When Te on the Se site in stannite Cu₂ZnSnSe₄ (site fraction 1/20) is calculated with DFT (PBE), the lattice constant a is 5.788 Å, the lattice constant c is 11.57 Å, the mean distance from the doped site to its 4 nearest neighbours is 2.646 Å and the change in volume per atom is 1.101 %.